Computed values

[HSE06//r2SCAN+rVV10] rearranged bare monoclinic ZrO2(001) after replacement of 0.9 O/nm² with 2 F each, surface area of 1.07 nm² per cell (remark: a rebuilt layer, which a real surface needn't reach): shift of the vacuum level from the unmodified surface, relative to the potential deep in the slab = -0.09 eV